When rocksalt TiN (space group Fm-3m, No. 225) is calculated with rVV10, the lattice constant a is 4.274 Å. Experiment gives it a = 4.23 Å.